DFT results

| Formula | Space group | Method | Permittivity at 633 nm (ε1) | Permittivity at 633 nm (ε2) |
|---|---|---|---|---|
| monoclinic Y₆ON₅ | C2/m, #12 | r2SCAN | 2.8 | 0.24 |